DFT results

crystal & system & functional & remark & result \\
\hline
polar o-phase (Pca21) ZrO2 (101) film with 8 layers of metal ions and vacuum on both sides & polar c axis, coverage of 5 H2O per 37 Å² on each face & one-shot HSE06 on r2SCAN+rVV10 orbitals and geometries & not checked against measurements; it may have no barrier to the lower form; some molecules are loosely bound and turn easily; sensitive to the arrangement of H; only metastable; the k-mesh can miss a band edge & ionization energy at the positive polar face 4.71 eV; ionisation energy at the polarisation's negative face 8.29 eV; χ (P⁺ surface) 0.62 eV; EA of the negatively polarized surface 4.20 eV; calculated band-gap energy (counting any surface states) 4.09 eV \\
a free-standing (110) film of 3 cation layers cut from monoclinic (P21/c) HfO2 & bare & r2SCAN+rVV10 & not checked against measurements; it may have no barrier to the lower form; only metastable; the k-mesh can miss a band edge & E_vac − E_VBM at the surface with the higher E_vac 5.51 eV; ionisation potential referenced to the lower of the two faces' vacuum levels 5.39 eV; electron affinity χ on the side with the higher vacuum level 1.96 eV; E_vac − E_CBM on the side where the vacuum level is lower 1.85 eV; calculated band-gap energy (counting any surface states) 3.55 eV \\
a free-standing (111) film of 2 cation layers cut from polar orthorhombic (Pca21) Hf0.5Zr0.5O2 & polar axis c, Hf and Zr in alternate planes, 1×2 cell, with 1 × (O²⁻ added on the positive face and O²⁻ taken off on the negative face) per 91 Å² cell & r2SCAN+rVV10 & not checked against measurements; it may have no barrier to the lower form; only metastable; the k-mesh can miss a band edge & ionization energy at the positive polar face 6.59 eV; ionisation energy at the polarisation's negative face 6.18 eV; χ (P⁺ surface) 3.64 eV; EA of the negatively polarized surface 3.23 eV; calculated band-gap energy (counting any surface states) 2.95 eV \\